DFT results

Y in place of Hf paired with a vacancy of O at the 180° domain wall on (010) in polar orthorhombic (Pca21) HfO2 (with the tetragonal pattern reversed and the polar layers in register, which is locally Pbca, charge +1, defect at (0, 0, 0) and (0.25, -0.25, -0.25) of the non-polar parent's cell, 3-fold O site, one defect per 53 Å² of wall, wall moving with oxygen crossing the cation plane) was studied in r2SCAN+rVV10 (remark: not checked against measurements; the defect partly reverses its neighbours; the defect changes its form as the wall passes; a layer can be half reversed, so the wall's places are only nominal; a lower path may be missing; uncorrected for its images' field, which can attract the wall), where its E_a for the wall step through the defect, easier direction equals 1.065 eV, its harder-direction activation barrier for a domain-wall step across the defect equals 1.290 eV, its ΔE_barrier for the DW to pass the defect, overall, easier direction equals 1.329 eV and its highest overall energy barrier for domain-wall motion past the defect in the harder direction equals 1.434 eV. Within PBEsol on r2SCAN+rVV10 geometries, Si on the Zn site at the 180° domain boundary on the (213̄0) plane in wurtzite ZnO (IDB* structure, kink-kink separation 2.5 cells, kink-mediated wall motion using the existing kinks, defect charge state q = +2, areal density 1/(89 Å²) on the wall) (remark: not checked against measurements; uncorrected for its images' field, which can attract the wall) is found to have an E_a for the wall step through the defect, easier direction of 0.741 eV, a harder-direction activation barrier for a domain-wall step across the defect of 0.750 eV, a ΔE_barrier for the DW to pass the defect, overall, easier direction of 0.741 eV and a highest overall energy barrier for domain-wall motion past the defect in the harder direction of 0.859 eV. Within r2SCAN+rVV10, the Nb-for-Li substitution at a (112̄0)-plane 180° domain wall in the R3c phase of LiNbO₃ (Y-type domain wall, defect charge +4, position (0.25, 0.25, 0.25) referred to the paraelectric parent's rhombohedral cell, one defect per 82 Å² in the wall plane) (remark: not checked against measurements; uncorrected for its images' field, which can attract the wall) is found to have an E_a for the wall step through the defect, easier direction of 1.215 eV, a harder-direction activation barrier for a domain-wall step across the defect of 1.227 eV, a ΔE_barrier for the DW to pass the defect, overall, easier direction of 1.258 eV and a highest overall energy barrier for domain-wall motion past the defect in the harder direction of 1.340 eV. Within PBEsol on r2SCAN+rVV10 geometries, Sc on the Ga site at the 180° domain boundary on the (101̄0) plane in wurtzite GaN (IDB* (zigzag) domain wall, total defect charge q = 0, one per 99 Å² of wall area, no bowing or kinks during wall motion) (remark: not checked against measurements) is found to have an E_a for the wall step through the defect, easier direction of 3.104 eV, a harder-direction activation barrier for a domain-wall step across the defect of 3.229 eV, a ΔE_barrier for the DW to pass the defect, overall, easier direction of 3.425 eV, a highest overall energy barrier for domain-wall motion past the defect in the harder direction of 3.436 eV and an activation energy for motion of an equal area of pristine domain wall of 3.305 eV. Within r2SCAN on r2SCAN+rVV10 geometries, an O vacancy at the 180° domain boundary on the (010) plane in polar Pca2₁ HfO₂ (DW type: locally Pbca with tetragonal pattern inverted and no polar-layer offset, charge: +2, defect position in nonpolar parent cell: (0.25, 0.75, 0.25), site: 3-fold O, DW area per defect: 106 Å², DW motion: O through the cation plane) (remark: not checked against measurements; uncorrected for its images' field, which can attract the wall) is found to have an E_a for the wall step through the defect, easier direction of 1.502 eV, a harder-direction activation barrier for a domain-wall step across the defect of 1.585 eV, a ΔE_barrier for the DW to pass the defect, overall, easier direction of 1.950 eV and a highest overall energy barrier for domain-wall motion past the defect in the harder direction of 1.951 eV. Within r2SCAN+rVV10, Ga on the Al site at the 180° domain boundary on the (213̄0) plane in wurtzite AlN (IDB* structure, kink-kink separation 2.5 cells, kink-mediated wall motion using the existing kinks, defect charge state q = 0, areal density 1/(123 Å²) on the wall) (remark: not checked against measurements) is found to have an E_a for the wall step through the defect, easier direction of 1.507 eV, a harder-direction activation barrier for a domain-wall step across the defect of 1.507 eV, a ΔE_barrier for the DW to pass the defect, overall, easier direction of 1.640 eV, a highest overall energy barrier for domain-wall motion past the defect in the harder direction of 1.640 eV and an activation energy for motion of an equal area of pristine domain wall of 1.518 eV. Within HSE06 on r2SCAN+rVV10 geometries, Nb substituting for Hf at the 180° domain wall on (010) in ferroelectric orthorhombic (Pca2_1) HfO₂ (tetragonal order reversed and polar layers in registry across the DW (local Pbca structure), defect charge +1, site (0, 0, 0) of the nonpolar reference cell, 1 defect/53 Å² of DW, DW propagation by O displacement across the cation plane) (remark: not checked against measurements; uncorrected for its images' field, which can attract the wall) is found to have an E_a for the wall step through the defect, easier direction of 0.920 eV, a harder-direction activation barrier for a domain-wall step across the defect of 0.931 eV, a ΔE_barrier for the DW to pass the defect, overall, easier direction of 1.081 eV and a highest overall energy barrier for domain-wall motion past the defect in the harder direction of 1.082 eV. Within LDA on r2SCAN+rVV10 geometries, Ta in place of Ti at the 180° domain wall on (100) in tetragonal PbTiO3 (with a and b clamped to SrTiO3, charge +1, defect at (0.5, 0.5, 0.5) of the non-polar parent's cell, one defect per 65 Å² of wall, wall moving held flat) (remark: not checked against measurements; uncorrected for its images' field, which can attract the wall; may not be converged with the cell's length) is found to have an E_a for the wall step through the defect, easier direction of 0.307 eV, a harder-direction activation barrier for a domain-wall step across the defect of 0.308 eV, a ΔE_barrier for the DW to pass the defect, overall, easier direction of 0.396 eV and a highest overall energy barrier for domain-wall motion past the defect in the harder direction of 0.398 eV. Within LDA on r2SCAN+rVV10 geometries, C on the N site at the 180° domain boundary on the (213̄0) plane in wurtzite AlN (IDB* structure, kink-kink separation 2.5 cells, kink-mediated wall motion using the existing kinks, defect charge state q = -1, areal density 1/(123 Å²) on the wall) (remark: not checked against measurements; uncorrected for its images' field, which can attract the wall) is found to have an E_a for the wall step through the defect, easier direction of 1.021 eV, a harder-direction activation barrier for a domain-wall step across the defect of 1.022 eV, a ΔE_barrier for the DW to pass the defect, overall, easier direction of 1.460 eV and a highest overall energy barrier for domain-wall motion past the defect in the harder direction of 1.471 eV. Si in place of Al at the 180° domain wall on (11-20) in wurtzite AlN (the armchair inversion boundary, charge +1, one defect per 107 Å² of wall, wall moving held flat) was studied in PBEsol on r2SCAN+rVV10 geometries (remark: not checked against measurements; uncorrected for its images' field, which can attract the wall), where its E_a for the wall step through the defect, easier direction equals 2.417 eV, its harder-direction activation barrier for a domain-wall step across the defect equals 2.417 eV, its ΔE_barrier for the DW to pass the defect, overall, easier direction equals 2.427 eV and its highest overall energy barrier for domain-wall motion past the defect in the harder direction equals 2.428 eV. Within PBEsol on r2SCAN+rVV10 geometries, W in place of Ti at the 180° domain wall on (100) in tetragonal BaTiO3 (with a and b clamped to SrTiO3, charge +2, defect at (0.5, 0.5, 0.5) of the non-polar parent's cell, one defect per 65 Å² of wall, wall moving held flat) (remark: not checked against measurements; uncorrected for its images' field, which can attract the wall) is found to have an E_a for the wall step through the defect, easier direction of 0.254 eV, a harder-direction activation barrier for a domain-wall step across the defect of 0.254 eV, a ΔE_barrier for the DW to pass the defect, overall, easier direction of 0.310 eV and a highest overall energy barrier for domain-wall motion past the defect in the harder direction of 0.310 eV. Within PBEsol on r2SCAN+rVV10 geometries, a Pb vacancy at the 180° domain wall on (110) in tetragonal PbTiO₃ (a and b locked to those of SrTiO₃, defect with q = -2 at (0, 0, 0) (non-polar parent cell, fractional), A_wall = 91 Å² per defect) (remark: not checked against measurements; uncorrected for its images' field, which can attract the wall) is found to have an E_a for the wall step through the defect, easier direction of 0.250 eV, a harder-direction activation barrier for a domain-wall step across the defect of 0.250 eV, a ΔE_barrier for the DW to pass the defect, overall, easier direction of 0.430 eV and a highest overall energy barrier for domain-wall motion past the defect in the harder direction of 0.430 eV. Nb replacing Ti at the 180° (100) DW in tetragonal-phase PbTiO₃ (under SrTiO₃ epitaxial constraint on a and b, charge state +1, defect at (0.5, 0.5, 0.5) in paraelectric-cell coordinates, wall area per defect 65 Å², wall advancing as a flat plane) was studied in r2SCAN+rVV10 (remark: not checked against measurements; uncorrected for its images' field, which can attract the wall), where its E_a for the wall step through the defect, easier direction equals 0.308 eV, its harder-direction activation barrier for a domain-wall step across the defect equals 0.308 eV, its ΔE_barrier for the DW to pass the defect, overall, easier direction equals 0.346 eV and its highest overall energy barrier for domain-wall motion past the defect in the harder direction equals 0.346 eV. Nd on the Al site at the 180° domain boundary on the (112̄0) plane in wurtzite AlN (armchair inversion domain wall, charge state q = 0, areal defect density 1/(107 Å²), flat-wall motion) was studied in LDA on r2SCAN+rVV10 geometries (remark: not checked against measurements), where its E_a for the wall step through the defect, easier direction equals 1.761 eV, its harder-direction activation barrier for a domain-wall step across the defect equals 1.761 eV, its ΔE_barrier for the DW to pass the defect, overall, easier direction equals 2.103 eV, its highest overall energy barrier for domain-wall motion past the defect in the harder direction equals 2.104 eV and its activation energy for motion of an equal area of pristine domain wall equals 1.946 eV. Mg in place of Al at the 180° domain wall on (10-10) in wurtzite AlN (the zigzag inversion boundary IDB*, at +2% biaxial strain across the polar axis, charge -1, one defect per 93 Å² of wall, wall moving held flat) was studied in r2SCAN on r2SCAN+rVV10 geometries (remark: not checked against measurements; uncorrected for its images' field, which can attract the wall), where its E_a for the wall step through the defect, easier direction equals 2.422 eV, its harder-direction activation barrier for a domain-wall step across the defect equals 2.628 eV, its ΔE_barrier for the DW to pass the defect, overall, easier direction equals 2.663 eV and its highest overall energy barrier for domain-wall motion past the defect in the harder direction equals 2.689 eV. La on the Zn site at the 180° domain boundary on the (213̄0) plane in wurtzite ZnO (IDB* structure, kink-kink separation 2.5 cells, kink-mediated wall motion using the existing kinks, defect charge state q = +1, areal density 1/(89 Å²) on the wall) was studied in r2SCAN on r2SCAN+rVV10 geometries (remark: not checked against measurements; uncorrected for its images' field, which can attract the wall), where its E_a for the wall step through the defect, easier direction equals 0.230 eV, its harder-direction activation barrier for a domain-wall step across the defect equals 0.241 eV, its ΔE_barrier for the DW to pass the defect, overall, easier direction equals 0.580 eV and its highest overall energy barrier for domain-wall motion past the defect in the harder direction equals 0.612 eV. Within r2SCAN+rVV10, Al in place of Zr paired with a vacancy of O at the 180° domain wall on (010) in polar orthorhombic (Pca21) ZrO2 (with the tetragonal pattern reversed and the polar layers in register, which is locally Pbca, charge +1, defect at (0, 0, 0) and (-0.25, -0.25, 0.25) of the non-polar parent's cell, 3-fold O site, one defect per 54 Å² of wall, wall moving with oxygen crossing the cation plane) (remark: not checked against measurements; uncorrected for its images' field, which can attract the wall) is found to have an E_a for the wall step through the defect, easier direction of 0.404 eV, a harder-direction activation barrier for a domain-wall step across the defect of 0.404 eV, a ΔE_barrier for the DW to pass the defect, overall, easier direction of 0.911 eV and a highest overall energy barrier for domain-wall motion past the defect in the harder direction of 0.949 eV. Within r2SCAN+rVV10, paired La_Hf and V_O at the 180° DW on (010) in o-HfO₂ (Pca2_1) (for a complex in the +1 charge state at (0, 0, 0) and (-0.25, -0.25, -0.25) of the nonpolar parent cell, one per 53 Å² of wall, 3-fold oxygen site, tetragonal distortion inverted, polar layers in registry, Pbca-like wall advancing as O moves through the cation plane) (remark: not checked against measurements; the defect changes its form as the wall passes; a layer can be half reversed, so the wall's places are only nominal; uncorrected for its images' field, which can attract the wall) is found to have an E_a for the wall step through the defect, easier direction of 0.695 eV, a harder-direction activation barrier for a domain-wall step across the defect of 1.878 eV, a ΔE_barrier for the DW to pass the defect, overall, easier direction of 0.942 eV and a highest overall energy barrier for domain-wall motion past the defect in the harder direction of 2.108 eV. Within HSE06 on r2SCAN+rVV10 geometries, Zr in place of Hf at the head-to-tail 90° domain wall on (011) in polar orthorhombic (Pca21) HfO2 (a twin that exchanges b and c, by the operation (a,c,b), charge 0, defect at (0.5, 0.5, 0) of the non-polar parent's cell, one defect per 74 Å² of wall, wall moving with oxygen staying in its cation tetrahedron) (remark: not checked against measurements) is found to have an E_a for the wall step through the defect, easier direction of 0.039 eV, a harder-direction activation barrier for a domain-wall step across the defect of 0.073 eV, a ΔE_barrier for the DW to pass the defect, overall, easier direction of 0.099 eV, a highest overall energy barrier for domain-wall motion past the defect in the harder direction of 0.099 eV and an activation energy for motion of an equal area of pristine domain wall of 0.060 eV. B on the Al site at the 180° domain boundary on the (213̄0) plane in wurtzite AlN (IDB*, 1 kink/2½ cells, kinks shift with the DW step, ε_biaxial = +4% ⊥ polar axis, q = 0, 1 defect/83 Å² of DW) was studied in HSE06 on r2SCAN+rVV10 geometries (remark: not checked against measurements), where its E_a for the wall step through the defect, easier direction equals 0.680 eV, its harder-direction activation barrier for a domain-wall step across the defect equals 0.713 eV, its ΔE_barrier for the DW to pass the defect, overall, easier direction equals 0.868 eV, its highest overall energy barrier for domain-wall motion past the defect in the harder direction equals 0.869 eV and its activation energy for motion of an equal area of pristine domain wall equals 0.654 eV. a vacant N site at the (213̄0)-oriented 180° domain wall in w-AlN (IDB*, 1 kink/2½ cells, kinks shift with the DW step, ε_biaxial = +2% ⊥ polar axis, q = +1, 1 defect/82 Å² of DW) was studied in HSE06 on r2SCAN+rVV10 geometries (remark: not checked against measurements; uncorrected for its images' field, which can attract the wall), where its E_a for the wall step through the defect, easier direction equals 0.502 eV, its harder-direction activation barrier for a domain-wall step across the defect equals 0.503 eV, its ΔE_barrier for the DW to pass the defect, overall, easier direction equals 1.002 eV and its highest overall energy barrier for domain-wall motion past the defect in the harder direction equals 1.035 eV. Within LDA on r2SCAN+rVV10 geometries, Ca in place of Hf at the 180° domain wall on (010) in polar orthorhombic (Pca21) Hf0.5Zr0.5O2 (with the tetragonal pattern reversed and the polar layers in register, which is locally Pbca, cations ordered in planes that alternate along c, charge -2, defect at (0, 0, 0) of the non-polar parent's cell, one defect per 53 Å² of wall, wall moving with oxygen crossing the cation plane) (remark: not checked against measurements; uncorrected for its images' field, which can attract the wall) is found to have an E_a for the wall step through the defect, easier direction of 0.833 eV, a harder-direction activation barrier for a domain-wall step across the defect of 0.896 eV, a ΔE_barrier for the DW to pass the defect, overall, easier direction of 0.879 eV and a highest overall energy barrier for domain-wall motion past the defect in the harder direction of 0.938 eV. Within r2SCAN+rVV10, H_i• bound to lattice nitrogen at the (213̄0) 180° domain boundary of wurtzite AlN (IDB* structure, kink-kink separation 2.5 cells, kink-mediated wall motion using the existing kinks, defect charge state q = +1, areal density 1/(82 Å²) on the wall) (remark: not checked against measurements; the defect partly reverses its neighbours; uncorrected for its images' field, which can attract the wall) is found to have an E_a for the wall step through the defect, easier direction of 0.775 eV, a harder-direction activation barrier for a domain-wall step across the defect of 0.777 eV, a ΔE_barrier for the DW to pass the defect, overall, easier direction of 1.599 eV and a highest overall energy barrier for domain-wall motion past the defect in the harder direction of 1.702 eV. Within LDA on r2SCAN+rVV10 geometries, a proton bound to O at the 180° domain wall on (010) in polar orthorhombic (Pca21) HfO2 (with the tetragonal pattern reversed and the polar layers in register, which is locally Pbca, charge +1, defect at (0.25, 0.75, 0.25) of the non-polar parent's cell, 3-fold O site, one defect per 53 Å² of wall, wall moving with oxygen staying in its cation tetrahedron) (remark: not checked against measurements; a lower path may be missing; uncorrected for its images' field, which can attract the wall) is found to have an E_a for the wall step through the defect, easier direction of 2.358 eV, a harder-direction activation barrier for a domain-wall step across the defect of 2.394 eV, a ΔE_barrier for the DW to pass the defect, overall, easier direction of 2.382 eV and a highest overall energy barrier for domain-wall motion past the defect in the harder direction of 2.394 eV. Y in place of Hf at the 180° domain wall on (010) in polar orthorhombic (Pca21) Hf0.5Zr0.5O2 (with the tetragonal pattern reversed and the polar layers in register, which is locally Pbca, cations ordered in planes that alternate along c, at +1% biaxial strain across the polar axis, charge -1, defect at (0, 0, 0) of the non-polar parent's cell, one defect per 53 Å² of wall, wall moving with oxygen crossing the cation plane) was studied in PBEsol on r2SCAN+rVV10 geometries (remark: not checked against measurements; uncorrected for its images' field, which can attract the wall), where its E_a for the wall step through the defect, easier direction equals 0.838 eV, its harder-direction activation barrier for a domain-wall step across the defect equals 0.865 eV, its ΔE_barrier for the DW to pass the defect, overall, easier direction equals 0.838 eV and its highest overall energy barrier for domain-wall motion past the defect in the harder direction equals 0.865 eV. Within PBEsol on r2SCAN+rVV10 geometries, an O vacancy at the 180° domain boundary on the (100) plane in polar Pca2₁ Hf₀.₅Zr₀.₅O₂ (with the tetragonal pattern reversed and the polar layers in register, cations ordered in planes that alternate along c, charge 0, defect at (0.25, 0.25, 0.25) of the non-polar parent's cell, 4-fold O site, one defect per 51 Å² of wall, wall moving with oxygen crossing the cation plane) (remark: not checked against measurements) is found to have an E_a for the wall step through the defect, easier direction of 0.052 eV, a harder-direction activation barrier for a domain-wall step across the defect of 0.200 eV, a ΔE_barrier for the DW to pass the defect, overall, easier direction of 0.221 eV, a highest overall energy barrier for domain-wall motion past the defect in the harder direction of 0.253 eV and an activation energy for motion of an equal area of pristine domain wall of 0.116 eV. Y on the Ga site at the 180° domain boundary on the (213̄0) plane in wurtzite GaN (IDB* structure, kink-kink separation 2.5 cells, kink-mediated wall motion using the existing kinks, defect charge state q = 0, areal density 1/(87 Å²) on the wall) was studied in r2SCAN+rVV10 (remark: not checked against measurements), where its E_a for the wall step through the defect, easier direction equals 0.837 eV, its harder-direction activation barrier for a domain-wall step across the defect equals 0.852 eV, its ΔE_barrier for the DW to pass the defect, overall, easier direction equals 1.304 eV, its highest overall energy barrier for domain-wall motion past the defect in the harder direction equals 1.388 eV and its activation energy for motion of an equal area of pristine domain wall equals 1.138 eV. S in place of O at the 180° domain wall on (010) in polar orthorhombic (Pca21) Hf0.5Zr0.5O2 (with the tetragonal pattern reversed and the polar layers in register, which is locally Pbca, cations ordered in planes that alternate along c, charge 0, defect at (0.25, 0.75, 0.25) of the non-polar parent's cell, 3-fold O site, one defect per 53 Å² of wall, wall moving with oxygen crossing the cation plane) was studied in HSE06 on r2SCAN+rVV10 geometries (remark: not checked against measurements), where its E_a for the wall step through the defect, easier direction equals 0.772 eV, its harder-direction activation barrier for a domain-wall step across the defect equals 0.781 eV, its ΔE_barrier for the DW to pass the defect, overall, easier direction equals 0.925 eV, its highest overall energy barrier for domain-wall motion past the defect in the harder direction equals 0.926 eV and its activation energy for motion of an equal area of pristine domain wall equals 0.849 eV. N substituting for O at the 180° domain wall on (100) in ferroelectric orthorhombic (Pca2_1) Hf₀.₅Zr₀.₅O₂ (with the tetragonal pattern reversed and the polar layers in register, cations ordered in planes that alternate along c, charge -1, defect at (0.25, 0.25, 0.25) of the non-polar parent's cell, 4-fold O site, one defect per 51 Å² of wall, wall moving with oxygen crossing the cation plane) was studied in HSE06 on r2SCAN+rVV10 geometries (remark: not checked against measurements; a lower state, in which the wall leaves or distant rows reverse, isn't counted; uncorrected for its images' field, which can attract the wall), where its E_a for the wall step through the defect, easier direction equals 0.035 eV and its harder-direction activation barrier for a domain-wall step across the defect equals 0.177 eV. Al substituting for Hf at the 180° domain wall on (010) in ferroelectric orthorhombic (Pca2_1) Hf₀.₅Zr₀.₅O₂ (with the tetragonal pattern reversed and the polar layers in register, which is locally Pbca, cations ordered in planes that alternate along c, at +1% biaxial strain across the polar axis, charge -1, defect at (0, 0, 0) of the non-polar parent's cell, one defect per 53 Å² of wall, wall moving with oxygen crossing the cation plane) was studied in r2SCAN on r2SCAN+rVV10 geometries (remark: not checked against measurements; uncorrected for its images' field, which can attract the wall), where its E_a for the wall step through the defect, easier direction equals 0.665 eV, its harder-direction activation barrier for a domain-wall step across the defect equals 0.976 eV, its ΔE_barrier for the DW to pass the defect, overall, easier direction equals 1.173 eV and its highest overall energy barrier for domain-wall motion past the defect in the harder direction equals 1.174 eV. Within r2SCAN on r2SCAN+rVV10 geometries, Ca replacing Ba at the 180° (100) DW in tetragonal-phase BaTiO₃ (under SrTiO₃ epitaxial constraint on a and b, charge state 0, defect at (0, 0, 0) in paraelectric-cell coordinates, wall area per defect 65 Å², wall advancing as a flat plane) (remark: not checked against measurements; the defect partly reverses its neighbours) is found to have an E_a for the wall step through the defect, easier direction of 0.250 eV, a harder-direction activation barrier for a domain-wall step across the defect of 0.419 eV, a ΔE_barrier for the DW to pass the defect, overall, easier direction of 0.419 eV and a highest overall energy barrier for domain-wall motion past the defect in the harder direction of 0.420 eV. Within PBEsol on r2SCAN+rVV10 geometries, Sr substituting for Hf at the 180° domain wall on (010) in ferroelectric orthorhombic (Pca2_1) HfO₂ (tetragonal order reversed and polar layers in registry across the DW (local Pbca structure), defect charge -2, site (0, 0, 0) of the nonpolar reference cell, 1 defect/53 Å² of DW, DW propagation by O displacement across the cation plane) (remark: not checked against measurements; uncorrected for its images' field, which can attract the wall) is found to have an E_a for the wall step through the defect, easier direction of 0.807 eV, a harder-direction activation barrier for a domain-wall step across the defect of 0.896 eV, a ΔE_barrier for the DW to pass the defect, overall, easier direction of 0.962 eV and a highest overall energy barrier for domain-wall motion past the defect in the harder direction of 1.060 eV.